Crystal; Space group; System; lab value; Theory; Remark; Result
hexagonal Ru2WB5; #187; -; -; r²SCAN; -; magnetic moment 0.0 μB per atom
hexagonal Nb3Na2RbO9; #183; -; -; r2SCAN+rVV10; -; "density 4.35 g/cm³; energy above competing phases 66 meV/atom; cohesive energy 5.98 eV/atom"
hexagonal Ir3Ta2Zr3N; #193; -; -; PBEsol, at 300 K with vibrations; -; volume at 300 K with vibrations by PBEsol 16.17 Å³ per atom
Na2PdTeSe; Cmc21; -; -; r²SCAN; -; "electronic permittivity 8.27; lowest optical vibration at Γ 24 cm⁻¹; highest vibration at Γ, with the longitudinal shift 222 cm⁻¹"
monoclinic ZrCu2Rb2S4; #12; -; -; a calculation of effective masses (r2SCAN on HSE06's structure, without spin-orbit coupling); -; mean mass of the heavier carrier in r2SCAN 0.91 mₑ
tetragonal MoNbH4; #123; -; -; r²SCAN; -; formation energy -0.1 eV per atom
trigonal Pt2Tc2B; #156; -; -; r2SCANh; -; magnetic moment 0.1 μB per atom
orthorhombic Hg3Rb2S4; #72; -; -; r2SCAN+rVV10 with independent particles and HSE06's gap, where absorption reaches 1 per μm; by direct transitions alone, 0.25 eV above the indirect gap; photon energy at which absorption reaches 1 per μm 2.98 eV
ZrCuSn; P63mc; -; -; r²SCAN; -; "density 8.06 g/cm³; cohesive energy 4.69 eV/atom; states at Fermi level 0.394 per eV per atom"
orthorhombic HfBa2Te2Se2; #55; -; -; r2SCAN+rVV10; -; volume 34 Å³ per atom
cubic Ga12PdLu4; #229; -; -; PBEsol, at 300 K with vibrations; -; volume at 300 K with vibrations by PBEsol 17.73 Å³ per atom
sulvanite-type TaCu3S4; -; temperature: 300; -; r²SCAN; -; "lattice thermal conductivity in its best direction at 300 K by the Boltzmann equation in r2SCAN 5.05 W/(m K); mean lattice thermal conductivity with one isotope of each element at 300 K by the Boltzmann equation in r2SCAN 5.09 W/(m K); share of the heat-carrying phonons' scattering that is by four-phonon collisions at 300 K by the Boltzmann equation in r2SCAN 11 %; free path beyond which half of the heat is carried at 300 K by the Boltzmann equation in r2SCAN 76.2 nm"
monoclinic TaAlO4; #12; -; -; r2SCAN+rVV10; without LO-TO splitting; highest zone-center phonon 959 cm⁻¹
trigonal Ga3Sr3Si2AsO14; #150; -; -; PBEsol; -; magnetic moment 0.0 μB per atom
orthorhombic TaBr2F2; #65; -; -; rev-vdW-DF2; -; "density 5.84 g/cm³; energy above competing phases 57 meV/atom; states at Fermi level 0.09 per eV per atom"
hexagonal Li3BO3; #176; -; -; r2SCAN+rVV10; -; formation energy -2.4 eV per atom
tetragonal BiSrI; #129; -; -; PBE; -; volume 36 Å³ per atom
hexagonal Ti2CSb; #194; wavelength: 800, thickness: 10; -; PBEsol, from the optical spectrum; -; plasma energy of the free electrons 4.94 eV
tetragonal Cu2Se; #96; -; Cu2Se (berzelianite, Fm-3m): linear thermal expansion coefficient 14 10⁻⁶/K (298 K); a learned potential, quasi-harmonic to first order, on a structure that the potential relaxed and DFT didn't; -; "mean linear thermal expansion at 300 K by a learned potential 23.2 10⁻⁶/K; mean Grüneisen parameter at 300 K by a learned potential 2.28; thermal pressure coefficient at 300 K by a learned potential 5.49 MPa/K; thermal expansion along a at 300 K by a learned potential -7.7 10⁻⁶/K; thermal expansion along b at 300 K by a learned potential -7.7 10⁻⁶/K; thermal expansion along c at 300 K by a learned potential 84.8 10⁻⁶/K"
trigonal KAlSe2O8; #147; -; -; HSE06; -; calculated least direct gap 6.01 eV
cubic RhSrAs; #198; -; -; r2SCAN+rVV10; -; formation energy -1.0 eV per atom
tetragonal WO2I2; #139; -; -; HSE06 with spin-orbit coupling; -; narrowing of HSE06's band gap by spin-orbit coupling 0.00 eV
rhombohedral Ti2B2O; #166; -; -; PBEsol; -; "phonon-limited resistivity at 300 K along the best direction 12.19 μΩ cm; ratio of the highest to the lowest resistivity by direction 2.02; phonon-limited resistivity at 77 K by Ziman's formula 0.64 μΩ cm; rise of the phonon-limited resistivity with temperature at 300 K 0.46 % per K; Drude lifetime of the electrons at 300 K 17.0 fs; plasma energy in PBEsol 4.43 eV"
LiTaF6; R-3; -; -; r²SCAN; without LO-TO splitting; highest zone-center phonon 702 cm⁻¹